{"compound": "tetragonal NaGdRe4O16·4H2O", "space_group": "P-4n2, tetragonal", "method": "r2SCAN+rVV10", "energy of formation [eV/atom]": -1.73}
{"compound": "NiCo2ReO6", "space_group": "R3", "method": "r2SCAN+U", "energy of formation [eV/atom]": -1.43}
{"compound": "NiF3", "space_group": "P212121", "method": "r2SCAN+U", "energy of formation [eV/atom]": -1.80}
{"compound": "cinnabar HgTe", "method": "r2SCAN+rVV10", "energy of formation [eV/atom]": -0.15, "lab value": "HgTe (F-43m): formation enthalpy = -7.6 kcal/mol, or -0.165 eV/atom (298 K)"}
{"compound": "hexagonal Ba3CrSbO3", "space_group": "P6_3/m, hexagonal", "method": "r2SCAN+rVV10", "energy of formation [eV/atom]": -2.39}
{"compound": "orthorhombic Ba2ZnS3", "space_group": "Pnma, orthorhombic", "method": "r2SCANh", "energy of formation [eV/atom]": -2.00}
{"compound": "hexagonal ScMn6Ga2Sn4", "space_group": "P6/mmm, hexagonal", "method": "DFT (r2SCAN)", "energy of formation [eV/atom]": -0.20}
{"compound": "monoclinic Rb2Fe4Se3S3", "space_group": "Pm, monoclinic", "method": "r2SCAN+rVV10", "energy of formation [eV/atom]": -0.86}
{"compound": "tetragonal AgGaS2", "space_group": "P-4m2, tetragonal", "method": "hybrid DFT (HSE06)", "energy of formation [eV/atom]": -0.61, "lab value": "AgGaS2 (I-42d): formation enthalpy = -302.8 kJ/mol (298 K, EMF)"}
{"compound": "InSn2Ge2Te", "space_group": "P-3m1", "method": "r2SCAN+rVV10", "energy of formation [eV/atom]": -0.13}
{"compound": "trigonal Li2SnCl6", "space_group": "P-31c, trigonal", "method": "DFT (r2SCAN)", "energy of formation [eV/atom]": -1.55}
{"compound": "LiBO", "space_group": "Imma", "method": "DFT (PBE)", "energy of formation [eV/atom]": -1.19}
{"compound": "tetragonal TiCoPd2", "space_group": "P4/mmm, tetragonal", "system": "spin-restricted", "method": "DFT (r2SCAN)", "energy of formation [eV/atom]": -0.35}
{"compound": "TiH", "space_group": "F-43m", "method": "DFT (r2SCAN)", "energy of formation [eV/atom]": -0.35}
{"compound": "orthorhombic MnFe2S4", "space_group": "Pmn2_1, orthorhombic", "method": "DFT (r2SCAN)", "energy of formation [eV/atom]": -0.67}
{"compound": "monoclinic ordered W0.5Mo0.5O3", "space_group": "P2_1, monoclinic", "method": "r2SCAN+U", "energy of formation [eV/atom]": -2.04}